- monoclinic ZnTa₂O₆ (space group C2, #5), (001) plane strained biaxially by +2.4%, remaining dimensions unchanged: LAK theoretical lowest direct bandgap 4.574 eV [experiment: unstrained ZnTa2O6 (Pbcn): band gap = 4.36 eV]